Computed values

formula; theory; remark; result
rhombohedral KDyS2(10-14) deposited on tetragonal CuInSe2(110); r2SCAN+rVV10; -; "W_sep 0.567 J m-2; shortest interatomic distance across the interface 2.30 Å; dipole-induced potential shift at the interface -1.39 eV"
cubic TiC(100) deposited on h-YInO3(10-10); r2SCAN+rVV10; this method failed a lab check: work of separation; W_sep 1.09 J m-2
fcc Pd(111) deposited on rhombohedral Sr3P2O8(0001); r2SCAN+rVV10; this method failed a lab check: work of separation; W_sep 0.724 J m-2
Pm-3m ScAl3(111) on Fm-3m ThO2(111), fit 2; r2SCAN+rVV10; this method failed a lab check: work of separation; W_sep 0.980 J m-2
F-43m GaAs(110) on Pnma SrZrO3(001); r2SCAN+rVV10; -; "W_sep 1.29 J m-2; shortest interatomic distance across the interface 1.91 Å; dipole-induced potential shift at the interface 1.89 eV"
Fm-3m HfB12(110) on P2/c ScTaO4(110); r2SCAN+rVV10; this method failed a lab check: work of separation; W_sep 2.14 J m-2
fcc Pt(110) deposited on L21 Co2MnAl(110); r2SCAN+rVV10; -; "W_sep 4.92 J m-2; shortest interatomic distance across the interface 2.49 Å; contact potential difference (CPD) 0.604 eV"
trigonal Sc2C(0001) deposited on orthorhombic GeS(100); r2SCAN+rVV10; this method failed a lab check: work of separation; W_sep 2.78 J m-2
P212121 Ag2GeO3(001) on Aea2 Si2CN4(100); r2SCAN+rVV10; -; "W_sep 1.82 J m-2; shortest interatomic distance across the interface 1.62 Å; dipole-induced potential shift at the interface -1.21 eV"
fcc Ni(111) deposited on hexagonal Co(0001); r2SCAN+rVV10; -; "W_sep 5.03 J m-2; shortest interatomic distance across the interface 2.46 Å; contact potential difference (CPD) -0.135 eV"
tetragonal Sn(101) deposited on trigonal Pd3P2S8(0001); r2SCAN+rVV10; this method failed a lab check: work of separation; W_sep 0.147 J m-2
hexagonal YCu5(10-10) deposited on monoclinic Ta2O5(100); r2SCAN+rVV10; this method failed a lab check: work of separation; W_sep 1.74 J m-2
fcc Au(110) deposited on cubic CdS(110); r2SCAN+rVV10; this method failed a lab check: work of separation; W_sep 1.16 J m-2
Pb(111) coating on ZnO(10−10); r2SCAN+rVV10; this method failed a lab check: a work of adhesion's change between two substrates; "W_sep 0.800 J m-2; work of adhesion (limited to the metal's work of cohesion) 0.801 J m-2; equilibrium wetting angle θeq 43.9 °"
hexagonal Ti(0001) deposited on rock-salt MgO(100), lattice match 2; r2SCAN+rVV10; this method failed a lab check: work of separation; W_sep 1.35 J m-2
I4122 CdAs2(100) on R-3c Al2O3(01-12), fit 2; r2SCAN+rVV10; -; "W_sep 0.703 J m-2; shortest interatomic distance across the interface 2.35 Å; dipole-induced potential shift at the interface 0.438 eV"
δ-Ni2Si(100) deposited on tetragonal TaO2(110), lattice match 3; r2SCAN+rVV10; -; "W_sep 1.93 J m-2; shortest interatomic distance across the interface 1.86 Å; contact potential difference (CPD) 0.900 eV"
tetragonal CoSn2(110) deposited on cubic ZrMo2(111); r2SCAN+rVV10; -; "W_sep 4.24 J m-2; shortest interatomic distance across the interface 2.56 Å; contact potential difference (CPD) -0.245 eV"
orthorhombic InVO4(011) deposited on hexagonal ZnO(11-20); r2SCAN+rVV10; -; "W_sep 1.05 J m-2; shortest interatomic distance across the interface 1.99 Å; dipole-induced potential shift at the interface 1.03 eV"
orthorhombic NiGe(001) deposited on fcc Au(100), lattice match 3; r2SCAN+rVV10; -; "W_sep 2.41 J m-2; shortest interatomic distance across the interface 2.47 Å; contact potential difference (CPD) -0.604 eV"
fcc Pd(100) deposited on cubic ScAs(100); r2SCAN+rVV10; -; "W_sep 3.32 J m-2; shortest interatomic distance across the interface 2.65 Å; contact potential difference (CPD) 0.855 eV"
hexagonal Mo2GaC(0001) deposited on cubic Ge(111); r2SCAN+rVV10; this method failed a lab check: work of separation; W_sep 3.07 J m-2
C2/m Ni3Sn4(001) on Fm-3m TiC(100); r2SCAN+rVV10; -; "W_sep 1.77 J m-2; shortest interatomic distance across the interface 1.97 Å; contact potential difference (CPD) -0.201 eV"
tetragonal BaS3(100) deposited on orthorhombic MoO3(100); r2SCAN+rVV10; -; "W_sep 0.420 J m-2; shortest interatomic distance across the interface 2.63 Å; dipole-induced potential shift at the interface -1.33 eV"